Calculated properties

At the HSE06 level, Ba4Hf3Se10 (space group I4/mmm) shows an average electron effective mass of 0.24 m_e. At the LDA level, lithium niobate-type magnesium titanate (+2.25% axial strain along [1$\bar{1}$00] at fixed cross-section) (remark: doubtful) shows an average electron effective mass of 2.03 m_e. According to r²SCAN, UBi2O6 (space group P-3m1) (+3% biaxial strain in the (0001) plane) (remark: doubtful) has an average electron effective mass of 3.92 m_e. According to PBEsol+D3(BJ), C$_{10}$H$_3$Br$_2$Cl$_2$IN$_2$ (space group P1) (at a pressure of 1 GPa) (remark: doubtful) has an average electron effective mass of 3.65 m_e. At the r²SCAN level, BeGa$_2$Te$_4$ (space group I$\bar{4}$) shows an average electron effective mass of 0.50 m_e. At the HSE06 level, Ga$_4$P$_3$As (space group R3m) shows an average electron effective mass of 0.31 m_e. According to PBEsol, HfSn$_3$O$_8$ (space group C2/m) has an average electron effective mass of 0.27 m_e. At the HSE06 level, Ca2Ta2O7 (space group Fd-3m) (+2% biaxial strain in the (001) plane, other dimensions held) shows an average electron effective mass of 0.72 m_e. At the MVS level, SrCaS$_2$O$_8$ (space group R$\bar{3}$) shows an average electron effective mass of 0.50 m_e. According to r²SCAN, BaPbO2 (space group P4/mmm) has an average electron effective mass of 0.21 m_e. According to PBEsol, PbSbSe2I (space group C2/m) (at 4.5 gigapascals) has an average electron effective mass of 0.20 m_e. At the rev-vdW-DF2 level, SeOH$_2$ (space group Pca2$_1$) (at a pressure of 3 GPa) shows an average electron effective mass of 0.35 m_e. Measurements on TiO2 (anatase, I41/amd) find an electron mass of 1 m_e (single crystal). According to LDA, brookite titanium dioxide has an average electron effective mass of 1.23 m_e. According to r²SCAN, CoCu$_3$C$_6$N$_6$ (space group P$\bar{3}$1m) has an average electron effective mass of 2.15 m_e. According to HLE16, Al$_7$N$_2$P$_3$As$_2$ (space group R3m) (remark: doubtful: the gap is so narrow that the bands may be inverted) has an average electron effective mass of 0.19 m_e. According to LDA, C$_{18}$H$_{12}$P$_4$ (space group P$\bar{1}$) (at a pressure of 2 GPa) has an average electron effective mass of 0.67 m_e. According to PBEsol, SrMg2P2O8 (space group R-3) has an average electron effective mass of 0.43 m_e. According to HSE06, MgZnS2 (space group Pmc21) (-1.2% uniaxial strain along [010]) has an average electron effective mass of 0.24 m_e. According to LDA, LiNa$_2$VSe$_4$ (space group I$\bar{4}$2m) has an average electron effective mass of 1.00 m_e. According to r²SCAN, Cd4BeS5 (space group I-4m2) has an average electron effective mass of 0.20 m_e. At the r²SCAN level, CsAgO$_2$ (space group Cmcm) (remark: doubtful) shows an average electron effective mass of 1.77 m_e. At the mBJ level, YHf$_2$NbO$_8$ (space group I$\bar{4}$m2) shows an average electron effective mass of 1.41 m_e. At the r2SCAN+rVV10 level, C$_7$H$_7$NO$_2$Se$_4$ (space group P2$_1$/c) (in the unit cell of C$_7$H$_7$NO$_2$S$_4$) shows an average electron effective mass of 2.07 m_e. At the r2SCAN+D3(BJ) level, LaGaO3 (space group Pm-3m) shows an average electron effective mass of 0.59 m_e.